Computed values

Crystal  Symmetry  System  Theory  Remark  Surface energy [J/m2]
Sc5GeS4  I4/m  (100) surface, 8.2 Å film  optB86b-vdW  doubtful: it includes the strain energy of another functional's geometry  1.14
tetragonal H<sub>4</sub>K<sub>2</sub>Mg  I4/mmm  (1 0 0) slab, film thickness 10.0 Å  HSE12s  doubtful: it includes the strain energy of another functional's geometry  0.36
tetragonal AuRh<sub>2</sub>Zr<sub>2</sub>  P4/mbm  (1 0 0) slab, film thickness 7.3 Å  optB86b-vdW  doubtful: it includes the strain energy of another functional's geometry  2.11
orthorhombic CoNi<sub>5</sub>Pd<sub>2</sub>  Immm  (0 0 1) slab, film thickness 22.5 Å  BEEF-vdW  doubtful: it includes the strain energy of another functional's geometry  1.89